## GeSi10C (P3m1, No. 156)
r2SCAN results
volume: 18.7 Å³/atom